monoclinic Au1 Ba1 Np1 O6 (No. 5) was studied in DFT-r2SCAN, where its volume equals 17.4 Å³ per atom.